Calculated properties

3R-AgScO2
functional: r2SCAN+D3(BJ)
formation energy: -2.52 eV per atom